DFT results

gallium(III) nitride, (F_i + Li_Ga) complex, charge -2, spin 1/2, about Cs symmetry, nucleus: Ga with 4 N at 1.93 to 1.98 Å, 1.93 Å from the atom with the most spin, mean of 2 alike
functional: PBEsol on HSE06 geometries
remark: the isotropic part lacks core polarization
gallium-69 contact hyperfine constant: -67.3 MHz
⁶⁹Ga anisotropic hyperfine parameter b (A∥ = a + 2b): -1.21 MHz